At the a mean-field microkinetic model on optB88-vdW//rev-vdW-DF2 (worse than guessing on published processes) level, Rh(CH2CHCH2)(CO)2 + O3 + H2 thermal ALD of Rh on an Rh(111) substrate, reactants dosed in the order listed (doses: 10 Pa for 2 s then 100 Pa for 10 s then 100 Pa for 10 s, with 5 s purges) (remark: this model missed its lab check; the model has no sink for the precursor's carbon, so any that stays limits growth; self-limited growth) shows a net Rh GPC at 100 °C of 0.67 atoms/nm² and a net Rh GPC at 200 °C of 4.2 atoms/nm².
According to a mean-field microkinetic model on rev-vdW-DF2 (worse than guessing on published processes), an AB-type thermal ALD process (A = CpRh(CO)2, B = Si2H6) for RhSi on Si-terminated RhSi(011) in the MnP structure (lattice constants b < a < c) (doses: 10 Pa for 2 s then 100 Pa for 10 s, with 5 s purges) (remark: this model missed its lab check; the model has no sink for the precursor's carbon, so any that stays limits growth; self-limited growth, with solid C favoured) has a net Rh GPC at 400 °C of 8.4 atoms/nm² and a net Si GPC at 400 °C of 11 atoms/nm².